Simulation summary

BaCu2P2 [P4/nmm], (100)-oriented surface, 6.3 Å thick film; DFT-PBEsol; work function 3.8 eV
Ca5Au2 [C2/c], (001)-oriented surface, 7.6 Å thick film; DFT-PBEsol; work function 2.9 eV
AuAg4, (001)-cut slab, approx. thickness: 10 Å, orientation: {100} (parent cubic basis), substitution: Cu for outermost Ag; DFT-HSE06; work function 4.0 eV
Sr2Au3Ag [Cm], (010)-oriented surface, 9.4 Å thick film; DFT-PBEsol; work function 3.5 eV
Ti2RuAu [P4/mmm], (110)-oriented surface, 6.4 Å thick film; HSE12s+SOC; work function 4.4 eV
VMoAs4 [Cm], (010)-oriented surface, 8.2 Å thick film; DFT-r2SCAN; work function 4.7 eV
Pd2Au2Bi [P4/mbm], (100) surface, 14.5 Å film; r2SCAN+SOC; work function 4.8 eV
Sc3AsS2 [P-3m1], (10-10)-oriented surface, 12.9 Å thick film; DFT-PBEsol; work function 3.6 eV
MgCoO3 [R-3], (0001) surface, 13.5 Å film; optPBE-vdW; work function 7.1 eV
Hf2AlSi2 [Immm], (100)-oriented surface, 3.8 Å thick film; r2SCAN+rVV10+SOC (remark: doubtful: the cells may differ in a second way, such as a distortion that only some of them made, so their differences needn't come from the stated change); work function 4.5 eV
HfRh3Ge2 [P6_3/mmc], (10-10)-oriented surface, 3.7 Å thick film; r2SCAN+SOC; work function 4.6 eV
ZnNbF6 [P312], (11-20) surface, 10.0 Å film; DFT-HSE06; work function 5.3 eV
ScAuAg, (110)-cut slab, thickness ≈ 7 Å; DFT-PBEsol; work function 4.2 eV
BaVNiAs2 [I-4m2], (100) surface, 7.9 Å film; DFT-r2SCAN; work function 3.6 eV
TaCo2Al5 [I4/mmm], (100)-oriented surface, 3.9 Å thick film; DFT-HSE06 (remark: doubtful); work function 4.4 eV
RuCoNi2 [R-3m], (10-10)-oriented surface, 5.1 Å thick film; DFT-r2SCAN (remark: doubtful); work function 4.6 eV
NbP2 [C2/m], (010)-oriented surface, 9.7 Å thick film; vdW-DF3-opt2 (remark: doubtful); work function 4.7 eV
TiCoNiCu, (110)-cut slab, approx. thickness 8 Å, Al instead of the outermost Cu; DFT-r2SCAN (remark: doubtful: the cells may be in different spin or electronic states, so their differences needn't come from the stated change); work function 4.6 eV
PdAu3Sn6 [P2_1/c], (001)-oriented surface, 4.8 Å thick film; DFT-HSE06; work function 4.5 eV
Pd2PtSn2 [Cmc2_1], (100)-oriented surface, 6.5 Å thick film; r2SCAN+D3(BJ)-ATM; work function 4.6 eV
Y2Cu2O5 [C2/m], (100)-oriented surface, 17.2 Å thick film; DFT-HSE06 (remark: doubtful); work function 4.9 eV
V-phase Sc2AlSi2, (100)-oriented surface, 16.4 Å thick film; DFT-r2SCAN; work function 3.6 eV
Au3O4 [P21/c], (010) surface, 13.6 Å film; HSEsol; work function 7.0 eV
Pt4Pd3 [Immm], (100)-oriented surface, 6.9 Å thick film; DFT-r2SCAN; work function 4.8 eV